Computed values

ωB97M-V//ωB97X-D3(BJ) predicts that the gas-phase insertion Ti(CH3)2Cp2 + SiCl2 → Ti(SiCl2CH3)(CH3)Cp2 (remark: this method missed its lab check on activation energies) has an enthalpy of the singlet transition state relative to the separated reactants at 298 K of -13.9 kJ mol⁻¹.
PBEsol gives Si lattice diffusion in face-centred cubic Ir (remark: the same calculation in r2SCAN missed its lab check) an excess energy of Si on a substitutional site over the most favorable Si configuration there of 0.00 eV and an energy of the Si_Ir–V_Ir pair relative to the most stable Si state there of 1.73 eV.
RPBE at r2SCAN's lattice predicts that a germanium-for-aluminum substitution next to a boron-for-aluminum substitution in AlN (aluminum nitride) (charge +1, Cs symmetry, local vibrational mode: the 2nd highest of 2, in a phonon gap) (remark: its lab check passed, but had no case like this) has a harmonic frequency of 610 cm^-1.
HISS predicts that interstitial Ga near the interface of amorphous Al2O3 on amorphous InGaZn4O7 (4.6 Å into the amorphous Al2O3 from interface 2, bonded to 4 O at charge +3, bonded to 1 O at charge +1) (remark: one site in one model; one charge is only metastable; includes a wider rearrangement of the stack; the defect moves or rebonds away from this site; not converged with the cell's size; its depth differs with its charge; the same calculation in HSE06 missed its lab check) has a Fermi level above the amorphous InGaZn4O7 VBM at which charge states +3 and +2 have equal formation energy of 6.02 eV and a Fermi level above the amorphous InGaZn4O7 VBM at which charge states +3 and +1 have equal formation energy of 4.51 eV.
HSE06 gives interstitial beryllium next to an iron-for-gallium substitution in GaN (gallium nitride) (charge +2, spin 5/2, about Cs symmetry, nucleus: N with 1 Fe at 1.95 Å and 3 Ga at 1.95 to 1.96 Å, 1.95 Å from the atom with the most spin, mean of 2 alike) an atomic p spin population ρp (PAW sphere) of 0.114 electrons.
ωB97M-V/SMD//B3LYP-D4 with no outer waters gives the aqueous conversion of [Ce(C2H4NO2)2(OH)(H2O)3] (dodecahedral, doublet, ligand bound by 2 amine N and 2 carboxyl O) to [Ce(C2H4NO2)2(OH)(H2O)3] (pentagonal bipyramidal, doublet, ligand bound by 1 amine N and 2 carboxyl O) (ligand, in any protonation state: glycinate) (remark: not checked against measurements) a ΔG°(25 °C) of 1.4 kJ mol⁻¹.
ωB97M-V/C-PCM//B3LYP-D4 gives aqueous Ge-Si oxidation by CH3CO3H (SiGe cluster model: Ge(OH)2F-SiH3) (stepwise oxidation mechanism, 3 additional explicit waters, etchant concentration 1 mol/L) (remark: this method missed its lab check) a ΔG(INT1, adduct) at 25 °C relative to separated reactants of 44.4 kJ mol⁻¹, a Gibbs energy of the second transition state relative to the separated reactants (Si-O forms and Ge-O breaks, 25 °C) of 67.7 kJ/mol, a ΔG of INT2 relative to the separated reactants (bond intact, 25 °C) of 61.8 kJ mol⁻¹ and a Gibbs energy of the third transition state relative to the separated reactants (Ge-O forms, Ge-Si breaks, O-O breaks and H transfer, 25 °C) of 65.3 kJ/mol.
rev-vdW-DF2 predicts that the reaction Ti(CH3)2Cp2* → Ti(cyclo[CCHCHCHCH])(CH3)2(Cp)* + H* on Si-terminated C54-TiSi2(111) precovered with 8.8 Cl per nm² (1.82 nm² cell) (remark: this method missed its lab check on clean surfaces' barriers; the barrier may be far too high, as the path may not begin at the reactant's lowest pose; the surface itself rearranges; counts from the reactant's rearranged layer; the top may be too high, as its layer is in a higher form than the reactant's; may include a further rebuilding of the surface; it binds differently on the clean surface) has an ETS(covered) − ETS(clean), both relative to the gas phase of 1.73 eV.
HSE06 gives V_Si plus added H close to the interface between Si3N4 and Si(001) (in the silicon, 1.2 Å away from interface 1) (remark: one site in one model; includes a wider rearrangement of the stack; the carrier is trapped on other atoms nearby; not checked against measurements) an energy released on binding a free H atom, with the defect in charge state -1 both before and after of 4.02 eV, an energy released on binding a free H atom, with the defect in charge state -2 both before and after of 1.16 eV, an Eb vs. free H atom (EF at Si midgap, positive if bound) of 4.02 eV and an energy gained on binding a free hydrogen atom when the Fermi level lies at the conduction band minimum of silicon of 3.91 eV.
rev-vdW-DF2//r2SCAN+rVV10 gives the ligand transfer F* + AlCl2(CH3) → Cl* + AlFCl(CH3), which hands Cl to a top Al atom (originally bonded to 3 O and 3 F) on fluorinated α-Al2O3(0001), with 15.3 F per nm² (1.37 nm² cell) (remark: not checked against measurements; a surface atom is also pulled from its site; the product has a lower form) a reaction energy from the separated reactants to the separated products of 2.24 eV and a desorption energy of the volatile product of 1.55 eV.
LDA on r2SCAN+rVV10 geometries predicts that a freestanding (211)-oriented antipolar Pbca HfO2 thin film with a thickness of 5 cation layers (hkl in the 10.0 × 5.2 × 5.0 Å cell setting, NH-for-O substitution at 4 per 89 Å² on each face) (remark: not checked against measurements) has a surface energy γ (mean of both faces, relative to the crystal and free NH3 and H2O at 0 K) of 2.23 J/m², an energy measured from bulk monoclinic (P21/c) and reservoirs of free NH3 and H2O at 0 K of 650.5 meV per cation, an energy of the parent bulk crystal relative to the bulk monoclinic (P21/c) phase of 28.9 meV per cation and a reaction energy relative to the bare film per O replaced by NH, with NH3 consumed and H2O released (negative if favorable) of 0.947 eV.
optB88-vdW//rev-vdW-DF2 predicts that the loss of CH3* from Al(CH3)* to leave Al* on the Pt(111) facet (remark: the same calculation in rev-vdW-DF2 missed its lab check; a much lower path may exist) has an energy barrier for the surface reaction from the adsorbed initial state of 1.19 eV.
optB88-vdW//rev-vdW-DF2 predicts that the elementary step cyclo[CH2CH2CH2CHCHCH]* → 1,3-CHD* + H* over Rh(100) (chd: 1,3-cyclohexadiene) (remark: the same calculation in rev-vdW-DF2 missed its lab check) has an energy barrier for the surface reaction from the adsorbed initial state of 0.41 eV.
r2SCAN predicts that a Zn atom (bonded to 4 O; 2.93 Å from the defect) at interstitial H (charge -1; as H on metal; nearest metals In at 1.8 Å, Zn at 1.9 Å, In at 2.8 Å, Zn at 2.9 Å and In at 2.9 Å) in amorphous InZnO_x (In/Zn = 5/1) (remark: not checked against measurements; a learned potential made the glass; usually not the lowest form at this charge; without the cell's charged background, about 0.2 eV higher per unit of positive charge; with the core hole its sign may differ) has an initial-state ΔBE(Zn 1s) vs. the Zn mean in the defect-free film of 0.13 eV and an initial-state chemical shift of the Zn 1s XPS binding energy from the same atom's defect-free value of -0.06 eV.
DD-RSH-CAM predicts that interstitial nickel in 2H-molybdenum diselenide [P6_3/mmc, #194] (remark: this charge state isn't settled) has a nearest-neighbour distance dNN of Ni (neighbour: Se), charge -1 of 2.55 Å.
LDA gives perovskite SrZrO3 with 2 interstitial H and 1 Sr vacancy in 8 formula units (lowest arrangement found, stress-free, space group Pm, pseudocubic axes a ≤ b ≤ c) (remark: not checked against measurements; the cell is polar, so this may be a frozen ferroelectric's response; includes local shifts around the defects) an ionic polarisation using formal charges of 7.9 μC/cm2.
r2SCAN+rVV10 predicts that the etch step (*Ge)GeH2F + HF(g) → *GeH + GeH2F2(g) (HF breaking the last Ge-Ge back bond) on Ge(111) with a monolayer of H (one on each outermost Ge atom) (1.25 nm² slab model) has a r(Ge–H) (newly formed bond, product) of 1.54 Å.
RPBE//rev-vdW-DF2 gives the reaction SiH2Cl2* → SiHCl2* + H* on Si-terminated MnP-type RhSi(011) (axes b < a < c) precovered with 8.8 Cl per nm² (lateral cell area: 1.58 nm²) (remark: it binds differently on the clean surface) an ETS(covered) − ETS(clean), both relative to the gas phase of 1.93 eV.
transition-state theory on r2SCAN+rVV10 predicts that a single Bi adatom at an A step (with a square microfacet) of Re(0001) (remark: this method missed its lab check on barriers) has a Γ_hop per path for step descent at 25 °C of 1.3e+07 s⁻¹, a Γ_hop per path for step descent at 100 °C of 1.3e+08 s⁻¹, a Γ_hop per path for step descent at 250 °C of 1.8e+09 s⁻¹ and a Γ_hop per path for step descent at 400 °C of 7.9e+09 s⁻¹.
ωB97X-D3(BJ) predicts that the first-order saddle point along the gas-phase silylation pathway from ZnCl2 + Si2Cl6 to Zn(SiCl3)Cl + SiCl4 (on the S = 0 spin surface) has a d(Zn–Cl) of the breaking bond of 2.47 Å, a Zn-Cl Mayer bond order (breaking bond) of 0.40, a breaking-bond distance r(Si–Si) of 2.76 Å, a breaking Si···Si Mayer bond order of 0.43, a length of the forming Zn–Si bond of 2.47 Å and a Mayer's bond order for the nascent zinc-silicon bond of 0.48.
PBEsol on rescaled r2SCAN geometries gives an excess helium atom in a-Ti42Si8N50 (mean across simulation boxes, uncorrected for zero-point motion) (remark: not checked against measurements; a cell of the glass isn't fully settled; the settled glass's own saddles weren't calculated, which makes the barrier unsure; a most stable site has a host atom moved to another place, and a lower one may have been missed; for H in metallic glasses such barriers are mostly above the measured ones; a learned potential made the glass) a diffusion activation energy of 2.03 eV.
LDA predicts that perovskite BaZrO3 with 2 La for Ba and 1 Ba vacancy in 8 formula units (lowest arrangement found, stress-free, space group Pm, pseudocubic axes a ≤ b ≤ c) (remark: not checked against measurements; the cell is polar, so this may be a frozen ferroelectric's response; includes local shifts around the defects) has an ionic polarisation using formal charges of 7.3 μC/cm2.
r2SCAN on r2SCAN+rVV10 geometries gives the reaction Si-O + HCl → Si-Cl + H-O of one molecule with one Si-O bond in densified non-crystalline SiO2 (one scissile bond of 1.64 Å selected for a low-lying transition state, with 4 O around the target Si and 2 Si around the leaving O, whose other bond is at 133° to it) (remark: barely checked against measurements; the glass is a bond-switching model; probably about 0.2 eV too low, to judge by coupled cluster on molecules; a higher saddle may lie on the way) an energy of the transition state with respect to the separated reactants (free molecule and glass) of 0.94 eV and a reaction barrier measured from the molecule's most stable state beside the bond of 0.63 eV.
r2SCAN+rVV10 predicts that one He atom in a-Na2Si2O5 (at one cell's bottleneck, in a ring of 3 Na, 2 Si and 5 O atoms, centred 1.96 Å from the nearest atom of the undisturbed glass, closest contact He to Na 2.12 Å, at the transition state) (remark: a learned potential made the glass) has a guest harm. vib. freq. (highest, glass fixed) of 540 cm^-1 and a 2nd highest harmonic normal-mode frequency of the gas species with the glass network fixed of 290 cm^-1.